Calculated properties

Crystal & Symmetry & Method & Result & measured \\
\hline
Ca2ZnSnO5 & Cmc21 & r²SCAN shifted to the HSE06 gap & refractive index n_a at 589 nm 1.94; RI at 589 nm (along b) 1.94; refractive index n in the crystallographic c direction at λ = 589 nm 1.91 & - \\
Cs2NaLi3As2 & Pm & r²SCAN+rVV10 shifted to the HSE06 gap & RI at 589 nm (along b) 2.68; refractive index along c* at a wavelength of 589 nm 2.91; refractive index n_a at 589 nm 3.27 & - \\
Mn2O(PO4) & Pnma & r²SCAN+U shifted to the HSE06 gap & refractive index n_a at 589 nm 1.89; RI at 589 nm (along b) 2.19; refractive index n in the crystallographic c direction at λ = 589 nm 2.12 & - \\
CuMn2V3(PO4)6 & P1 & r²SCAN+U shifted to the HSE06 gap & refractive index at 589 nm at 15° to the c axis 1.94; n(589 nm) at 17° from the b axis 1.96; RI at 589 nm (almost normal to the bc plane) 2.04 & - \\
Mg30CoVO32 & P4/mmm & r²SCAN+U shifted to the HSE06 gap & real part of the refractive index at 589 nm with the electric field perpendicular to c 1.72; refractive index n in the crystallographic c direction at λ = 589 nm 1.82 & - \\
Ba2OsN4 & P21/m & r²SCAN shifted to the HSE06 gap & RI at 589 nm (along b) 2.43; refractive index at 589 nm at 35° to the c axis 2.45; n (λ = 589 nm, E at 17° to a) 2.49 & - \\
V3W(PO4)6 & P1 & r²SCAN+U shifted to the HSE06 gap & refractive index at 589 nm at 36° to the c axis 1.96; n (λ = 589 nm, E at 50° to a) 1.99; n(589 nm) at 37° from the b axis 2.01 & - \\
Pb(O2)Br2 & C2/m & r²SCAN+rVV10 shifted to the HSE06 gap & RI at 589 nm (close to the ab-plane normal) 1.91; RI at 589 nm (along b) 2.00; n (λ = 589 nm, E at 5° to a) 2.06 & - \\
SrNpO3 & Imma & r²SCAN shifted to the HSE06 gap & refractive index n_a at 589 nm 2.02; RI at 589 nm (along b) 2.01; refractive index n in the crystallographic c direction at λ = 589 nm 2.05 & - \\
CrCmO3 & Pnma & r²SCAN+U shifted to the HSE06 gap & refractive index n_a at 589 nm 2.28; RI at 589 nm (along b) 2.26; refractive index n in the crystallographic c direction at λ = 589 nm 2.28 & - \\
Tl3TmY2S6 & C2/m & r²SCAN+rVV10 shifted to the HSE06 gap & RI at 589 nm (along b) 2.72; refractive index n_a at 589 nm 2.72; refractive index along c* at a wavelength of 589 nm 2.83 & - \\
C18H16CoN14O2 & P-1 & r²SCAN+rVV10 shifted to the HSE06 gap & n(589 nm) at 44° from the b axis 1.55; n(589 nm) at 51° from the b axis 1.82; refractive index at 589 nm at 37° to the c axis 1.89 & - \\
RbKHgO2 & I4mm & r²SCAN shifted to the HSE06 gap & real part of the refractive index at 589 nm with the electric field perpendicular to c 1.70; refractive index n in the crystallographic c direction at λ = 589 nm 2.09 & - \\
C5H4ClNO & Fdd2 & r²SCAN+rVV10 shifted to the HSE06 gap & refractive index n_a at 589 nm 1.90; RI at 589 nm (along b) 1.99; refractive index n in the crystallographic c direction at λ = 589 nm 1.59 & - \\
Fr2NiCl5 & P4/mmm & r²SCAN+U+rVV10 shifted to the HSE06 gap & real part of the refractive index at 589 nm with the electric field perpendicular to c 1.93; refractive index n in the crystallographic c direction at λ = 589 nm 1.84 & - \\
C20H22N4O6 & P-1 & r²SCAN+rVV10 shifted to the HSE06 gap & refractive index at 589 nm at 44° to the c axis 1.68; n (λ = 589 nm, E at 47° to a) 1.88; refractive index at 589 nm at 47° to the c axis 2.16 & - \\
Ca2LaSbO6 & Pc & r²SCAN shifted to the HSE06 gap & RI at 589 nm (close to the ab-plane normal) 1.91; RI at 589 nm (along b) 1.93; n (λ = 589 nm, E at 7° to a) 1.93 & - \\
RbHg2UCl6 & P-3m1 & r²SCAN+rVV10 shifted to the HSE06 gap & real part of the refractive index at 589 nm with the electric field perpendicular to c 1.99; refractive index n in the crystallographic c direction at λ = 589 nm 2.01 & - \\
paramontroseite vanadium dioxide & - & r²SCAN+U shifted to the HSE06 gap & refractive index n_a at 589 nm 2.85; RI at 589 nm (along b) 2.55; refractive index n in the crystallographic c direction at λ = 589 nm 2.32 & VO2 (P21/c): refractive index 2.51 (at 630 nm), refractive index 2.76 (at 3400 nm) \\
CsK4ReO6 & C2/m & r²SCAN shifted to the HSE06 gap & RI at 589 nm (along b) 1.99; n (λ = 589 nm, E at 29° to a) 1.99; refractive index at 589 nm at 45° to the c axis 2.05 & - \\
Ba2MgUS6 & P21/c & r²SCAN+rVV10 shifted to the HSE06 gap & RI at 589 nm (along b) 2.82; refractive index at 589 nm at 15° to the c axis 2.83; n (λ = 589 nm, E at 50° to a) 2.85 & - \\
thallium jarosite (TlFe3(SO4)2(OH)6) & - & r²SCAN+U shifted to the HSE06 gap & real part of the refractive index at 589 nm with the electric field perpendicular to c 1.92; refractive index n in the crystallographic c direction at λ = 589 nm 1.89 & - \\
Ra2OAtF & C2/m & r²SCAN+rVV10 shifted to the HSE06 gap & n (λ = 589 nm, E at 29° to a) 1.93; refractive index at 589 nm at 59° to the c axis 1.97; RI at 589 nm (along b) 1.97 & - \\
Ba4Te3S & Pmmm & r²SCAN+rVV10 shifted to the HSE06 gap & refractive index n_a at 589 nm 2.49; RI at 589 nm (along b) 2.48; refractive index n in the crystallographic c direction at λ = 589 nm 2.49 & - \\
HgVF6 & R-3 & r²SCAN shifted to the HSE06 gap & real part of the refractive index at 589 nm with the electric field perpendicular to c 1.69; refractive index n in the crystallographic c direction at λ = 589 nm 1.72 & - \\
NiP3O9 & P-1 & r²SCAN+U shifted to the HSE06 gap & n(589 nm) at 47° from the b axis 0.32; refractive index at 589 nm at 31° to the c axis 1.55; n (λ = 589 nm, E at 35° to a) 1.76 & - \\
Y6RhBr10 & P-1 & r²SCAN+rVV10 shifted to the HSE06 gap & n (λ = 589 nm, E at 19° to a) 1.80; refractive index at 589 nm at 37° to the c axis 2.07; n(589 nm) at 52° from the b axis 2.29 & - \\
Ba3Pa2O5N2 & I4/mmm & r²SCAN shifted to the HSE06 gap & real part of the refractive index at 589 nm with the electric field perpendicular to c 2.14; refractive index n in the crystallographic c direction at λ = 589 nm 2.36 & - \\
ZnSbAsO6 & P-31c & r²SCAN shifted to the HSE06 gap & real part of the refractive index at 589 nm with the electric field perpendicular to c 1.99; refractive index n in the crystallographic c direction at λ = 589 nm 1.91 & - \\
CuHg2AlS4 & I-4 & r²SCAN shifted to the HSE06 gap & real part of the refractive index at 589 nm with the electric field perpendicular to c 2.88; refractive index n in the crystallographic c direction at λ = 589 nm 2.79 & - \\
CaPd3F9 & Cc & r²SCAN shifted to the HSE06 gap & refractive index at 589 nm at 12° to the c axis 2.16; RI at 589 nm (along b) 2.53; n (λ = 589 nm, E at 51° to a) 2.90 & - \\
Mg3CdTe4 & P-4m2 & r²SCAN+rVV10 shifted to the HSE06 gap & real part of the refractive index at 589 nm with the electric field perpendicular to c 2.54; refractive index n in the crystallographic c direction at λ = 589 nm 2.53 & - \\